Calculated properties

r²SCAN run on Pd5V [Cmmm] finished: DOS near EF (about ±0.2 eV) = 0.974 states/eV per atom, electron spin polarization in an energy window around EF = 48.99 %, largest local spin magnetic moment μ_spin = 1.642 Bohr magnetons
TM run on Sn3GeS3Se5 [P3m1], neutral V_Se (site 3 of 5), supercell size: 48 atoms finished: calculated gap between the highest occupied and lowest unoccupied levels = 0.000 eV